* Cl1 Lu1 O4 Sb2 (space group P4/mmm), V_Cl^×, 32-atom cell: HSE06 hybrid DFT (remark: doubtful) total magnetic moment per cell 0.000 μ_B, largest on-site spin moment 0.000 μ_B